Simulation summary

DFT (r2SCAN) run on NaNbS6 [Cc] finished: phonon free energy at 50 K = 43 meV/atom, phonon free energy at 100 K = 40 meV/atom, phonon free energy at 200 K = 24 meV/atom, phonon free energy at 298 K = -1 meV/atom, phonon free energy at 600 K = -117 meV/atom, phonon free energy at 1000 K = -331 meV/atom
r²SCAN with spin–orbit coupling run on TiMgN2 [Pnma] (remark: The undoped crystal's own electrons and holes change the coefficient by 10 μV/K or more up to 10¹⁸ per cm³ at 900 K, and the second set's often at heavier doping and lower temperature too. Those values hang on the gap, and on giving electrons and holes the same relaxation time. r2SCAN usually makes a gap too narrow. HSE06 gives these bands a gap of 1.65 eV) finished: intrinsic a-axis thermopower at 600 K = 184 uV/K, intrinsic a-axis thermopower at 900 K = 146 uV/K, thermopower S (undoped, b direction, 600 K) = 162 uV/K, thermopower S (undoped, b direction, 900 K) = 126 uV/K, thermopower S (undoped, c direction, 600 K) = 539 uV/K, thermopower S (undoped, c direction, 900 K) = 348 uV/K